DFT results

r2SCAN+rVV10 run on rutile TiO2 with 1 Dy_Ti and 1 H_i per 16-f.u. cell, lowest arrangement found, stress-free, space group P1 (remark: not checked against measurements; the rutile cell can't hold a distortion that may lower it) finished: mean distance between titanium and its coordinating neighbours = 1.951 Å, shortest Ti–ligand distance = 1.847 Å, ECN of Ti = 5.8, maximum titanium offset with respect to its site in the ideal structure = 0.22 Å, mean distance between dysprosium and its coordinating neighbours = 2.194 Å, shortest Dy–ligand distance = 2.171 Å
r2SCAN+rVV10 run on rutile-type TiO2–ZrO2 superlattice with (101) interfaces, 3 and 1 cation planes in turn, stress-free, space group P21/c (remark: not checked against measurements; the rutile cell can't hold a distortion that may lower it) finished: mean distance between titanium and its coordinating neighbours = 1.958 Å, shortest Ti–ligand distance = 1.885 Å, ECN of Ti = 5.9, maximum titanium offset with respect to its site in the ideal structure = 0.13 Å, mean distance between zirconium and its coordinating neighbours = 2.082 Å, shortest Zr–ligand distance = 2.058 Å